DFT results

[ωB97M-V//r²SCAN+rVV10 with a CCSD(T) cluster correction] Si(111) with one Cl bonded to every outermost Si atom, etch step (*Si)3SiCl + H2O(g) + H2O(g) → (*Si)3Si(OH) + HCl(g) + H2O(g) (H2O replacing Cl, with a second H2O as the proton's relay), 1.15 nm² cell (remark: r2SCAN+rVV10 missed its lab check on barriers): activation energy Ea, referenced to the adsorbed state = 0.99 eV, TS energy relative to separated reactants = 0.54 eV, energy barrier of the back reaction from the adsorbed products = 0.99 eV, effective barrier including desorption, defined as the largest rise from any state to a later state = 1.08 eV
[optB88-vdW//rev-vdW-DF2] *CH2CHC(O)CHCHC + *O → *CH2CHC(O)CHCC + *OH on Rh(211) (remark: the same calculation in rev-vdW-DF2 missed its lab check): activation barrier from reactants adsorbed at infinite separation = 1.42 eV
[rev-vdW-DF2] reaction MoCp2Cl2* + Al(CH3)3* → MoCp2Cl* + Al(CH3)3Cl* on Mo(110) (remark: this method missed its lab check; the barrier may be far too high, as the path may not begin at the reactant's lowest pose; DFT didn't follow the whole path): activation barrier from reactants adsorbed at infinite separation = 1.04 eV
[rev-vdW-DF2//r²SCAN+rVV10] bare Ru(0001), bis(ethylcyclopentadienyl)ruthenium adsorbed on a full inhibitor layer of acetic acid (bound by AcOH → C2H3O2* + ½ H2; 7.6 per nm²), less one molecule per cell,, 1.57 nm² cell (remark: not checked against measurements): non-dissociative adsorption energy (negative if bound) = -0.53 eV
[r²SCAN+rVV10] OH-terminated SiO2(101) (α-cristobalite, single silanols, 4.9 OH nm⁻²), etch step (*O)2TiF2 + HF(g) → (*O)TiF3 + *OH (HF breaking the Ti-O back bond; once the site has reacted with 1 HF; Ti in place of the reacting Si atom; the site also has a dative bond to *OH), 1.63 nm² cell: product Ti-F bond length (new bond) = 1.78 Å, product O-H bond length (new bond) = 0.96 Å
[hybrid DFT (HSE06)] one H atom captured by and sitting in an O vacancy of amorphous InGaZnO4, mean over 3 sites with 1 In + 1 Ga + 2 Zn around the site, Fermi level at the conduction band minimum, against ½O2 and ½H2 (remark: a learned potential made the glass; not checked against measurements; some of its traps are shallow in r2SCAN, and may ionise in a larger cell): energy required to form the defect in charge state -1 = 4.32 eV
[optB88-vdW//rev-vdW-DF2] CF2C(O)CC(CF)O* on Cu(111) (remark: the same calculation in rev-vdW-DF2 missed its lab check): formation energy relative to H2O(g), CH4(g), HF(g) and H2(g) = 11.42 eV
[DFT (r2SCAN)] Ni on the Si site at the (101) twin boundary in MnP-type NiSi, substituting for Si 3.2 Å from the boundary plane, one antisite atom per 1.01 nm² (remark: not checked against measurements): segregation energy relative to a substitutional site in bulk NiSi (negative = favorable segregation) = -0.15 eV
[DFT (LDA)] zirconium-alloyed rutile TiO2 containing 1 Zr in place of Ti per 8 formula units, (001) film at +2% biaxial strain, space group C2 (remark: not checked against measurements): calculated E_gap = 2.02 eV
[r²SCAN-D4/SMD//B3LYP-D4] aqueous cleavage of the Si-H bond of Si(SiH3)3-H (a cluster model of silicon) by acid hydrolysis with H3O⁺, 3 further explicit waters, etchant at 1 mol/L, direct path with no adduct (remark: this method missed its lab check; the change with temperature is unreliable; probably too high, as the hydronium must stay beside the bond): decadic logarithm of the Eyring–Polanyi rate per bond in s⁻¹ at 80 °C with etchant at 1 mol dm⁻³ = -7.0, decadic logarithm of the Eyring–Polanyi rate per bond in s⁻¹ at 160 °C with etchant at 1 mol dm⁻³ = -4.9
[DFT (LDA)] an α-In2Se3-type monolayer of In2S3, at -2% biaxial strain, uniform polarization reversal at fixed lattice (remark: not checked against measurements): switching barrier = 14.89 meV per 5-atom cell
[PBEsol on HSE06 geometries] 4H-SiC [P63mc], Fe on Si's site, 4H polytype, charge -1, spin 5/2, on the hexagonal site of Si, about C3v symmetry, nucleus: Si with 4 C at 1.85 to 1.89 Å, 3.09 Å from the atom with the most spin, mean of 3 alike (remark: the isotropic part lacks core polarization): A_iso(²⁹Si) = -5.85 MHz, ²⁹Si dipolar hyperfine coupling T (A∥ = a_iso + 2T) = -0.65 MHz
[r²SCAN+rVV10] a free-standing (112) film of 6 cation layers cut from anatase (I41/amd) TiO2, in-plane lattice relaxed, with areas as cut, bare (remark: the same calculation in HSE06 missed its lab check; the k-mesh can miss a band edge): bulk-referenced ionization potential (average of the two surfaces) = 8.20 eV
[rev-vdW-DF2//r²SCAN+rVV10] clean AlN(10-10), reaction In (adatom) + Al (top layer) → In (top layer) + Al (adatom) (incorporation of an adatom), 1.23 nm² cell (remark: not checked against measurements; includes a rearrangement of the surface): ΔE of incorporation (negative = energetically favorable) = 2.12 eV
[r²SCAN+rVV10//rev-vdW-DF2] SiH3SiH2 adsorbed on Si-terminated CoSi2(111) precovered with 6.3 CH2CHCH2 per nm², 1.12 nm² cell (remark: the same calculation in rev-vdW-DF2 missed its lab check on clean surfaces; the surface itself rearranges; the layer rearranges into a higher form than its reference, and a lower one may exist; a bond is so stretched that an adsorbate may be little more than its pieces; the search may have missed a lower arrangement of the layer): shift in adsorption energy vs. the clean surface (positive if weaker) = 2.53 eV
[optB88-vdW on rev-vdW-DF2 geometries] (110) face of bare tungsten, ordered monolayer of the carboxylic acid C7H6O2 (R-COOH → RCOO* + ½ H2, R = phenyl), 4.04 molecules per nm², 2 per cell (remark: not checked against measurements): SAM formation energy per molecule vs the unfunctionalized surface and gas-phase precursor (negative if exothermic) = -2.68 eV
[DFT (r2SCAN)] wurtzite Al0.67Sc0.33N with Mg on 2.08% of the cation sites and Ti on 2.08% of the cation sites, stress-free, one quasi-random Al30Sc16TiMgN48 cell (remark: the same calculation in r2SCAN+rVV10 missed its lab check): electromechanical coupling coefficient k_t² = 21.0 %
[r²SCAN+rVV10] free-standing (-111) slab of monoclinic (P21/c) Hf0.5Zr0.5O2 with 5 cation layers, Hf and Zr in alternate planes, with 2 × (O replaced by 2 F) on each face per 44 Å² cell (remark: not checked against measurements): mean bond length of F bound to 1 cation (at the face with the lower vacuum level) = 1.93 Å, mean Bader charge of F bound to 1 cation (at the face with the lower vacuum level) = -0.71 e, mean bond length of fluorine with 2 cation neighbours on the face of lower vacuum level E_vac = 2.16 Å, ⟨q_Bader⟩ of F bound to 2 cations at the lower-E_vac surface = -0.75 e, mean bond length of fluorine with 3 cation neighbours on the face of lower vacuum level E_vac = 2.22 Å, ⟨q_Bader⟩ of F bound to 3 cations at the lower-E_vac surface = -0.78 e
[DFT (r2SCAN)] Rh at an Ta site in a-Cu50Ta50, mean over sites (remark: not checked against measurements; a learned potential made the glass; only 2 sites gave a value): substitutional defect formation energy (bulk Rh and bulk Ta reservoirs) = -0.83 eV
[PBEsol on rescaled r²SCAN geometries] rhenium (Re) [P63/mmc], H interstitial, under 1 bar of H2, if no compound forms: log₁₀ solubility of H (H/host atomic ratio) at 100 °C = -2.6, log₁₀ solubility of H (H/host atomic ratio) at 400 °C = -2.9, log₁₀ solubility of H (H/host atomic ratio) at 800 °C = -3.1
[HSE06-D3(BJ)//r²SCAN+rVV10] β-Si3N4(0001) with 6.0 OH and 6.0 NH per nm², reaction O-H* + Mo(MeCp)(CO)2(NO) → O-Mo(CO)2(NO)* + MeCpH (Mo(MeCp)(CO)2(NO) = dicarbonyl(methylcyclopentadienyl)(nitrosyl)molybdenum), 1.50 nm² cell (remark: not checked against measurements; the slab has a lower form): ΔE_rxn (separated reactants → separated products) = 0.78 eV
[RPBE//rev-vdW-DF2] H atom transfer from adsorbed Si3H8 to the Si-terminated Mo3Si(110) surface, leaving SiH3SiH2SiH2* (remark: not checked against measurements; an adsorbate has partly split): energy change of the surface reaction, each species adsorbed on its own = -0.05 eV
[DFT (r2SCAN)] tantalum mononitride (TaN) [P-6m2], WC-type structure, under a constant hydrostatic tension of 2 GPa, in tension along [0001], other stresses relaxed, stress and strain counted from the hydrostatic state (remark: past the first instability in r2SCAN): minimum eigenvalue of the acoustic tensor at 17.5% tensile strain = 40.8 GPa, minimum eigenvalue of the acoustic tensor at 27.5% tensile strain = -44.4 GPa
[DD-PBE0 on HSE06 geometries] wurtzite gallium(III) nitride [P63mc], complex of B replacing Ga and a vacant Ga site, charge -1, spin 1, about C1 symmetry: total spin population on the B atoms = -0.01 electrons, total spin population on the Ga atoms = -0.01 electrons, total spin population on the N atoms = 2.02 electrons